First-principles data

With r2SCAN+rVV10, we obtain for a surface W atom (bonded to H and 10 W; level with the adsorbate-free surface's top heavy atom) beside intact adsorbed ZnEt2 on adsorbate-free W (110) facet (adsorbed at an areal density of 0.88/nm²) (remark: at best metastable, as a reacted form is lower) a W-H bond distance of 2.17 Å, a shortest W-W bond distance of 2.69 Å and a largest bonded W–W distance of 3.21 Å.